First-principles data

Task: estimate the PBEsol+SOC result for tetragonal FeIr$_{2}$Rh [I$\bar{4}$m2] (2 GPa).
Answer: N(E) within ~0.2 eV of E$_{F}$ 1.060 states/eV per atom, highest spin moment of any atom 2.612 μ_B and max. abs. orbital moment on a single atom 0.100 μ_B

Q: What does OFR2 give for tetragonal PtNi$_{2}$Si$_{2}$ [P4/mbm]?
A: The N(E) within ~0.2 eV of E$_{F}$ is 0.161 states/eV per atom.

Q: What does DFT-LDA give for tetragonal Ag$_{3}$Cu [I4/mmm]?
A: The N(E) within ~0.2 eV of E$_{F}$ is 0.283 states/eV per atom and the mean Fermi velocity ⟨v$_{F}$⟩ is 12.48 10⁵ m/s.

Task: estimate the r2SCAN+rVV10+SOC result for tetragonal Mg$_{2}$LaZn$_{4}$ [I4/mmm].
Answer: N(E) within ~0.2 eV of E$_{F}$ 0.389 states/eV per atom